| crystal | symmetry | system | functional | remark | ¹⁷⁷Hf HFC principal value Aii (lowest in magnitude) [MHz] | intermediate-magnitude principal value of the ¹⁷⁷Hf hyperfine tensor [MHz] | ¹⁷⁷Hf principal hyperfine coupling constant (largest in magnitude) [MHz] |
|---|---|---|---|---|---|---|---|
| monoclinic HfO2 | P21/c | Lu on Hf's site next to W on Hf's site, charge 0, spin 1/2, about C1 symmetry, nucleus: Hf with 7 O at 2.04 to 2.23 Å, 3.41 Å from the atom with the most spin | hybrid DFT (HSE06) | hardly checked against measurements for such a metal; the isotropic part lacks core polarization | 25.0 | 25.8 | 28.3 |